DFT results

Compound; Space group; System; Theory; Distance between the slab's top and bottom atomic planes, not counting H [Å]; Minimum pair distance r_min (H atoms omitted) [Å]
SiGe; R-3m; (11-20) surface, 7.9 Å film, hydrogen-capped; PBE; 5.910; 2.353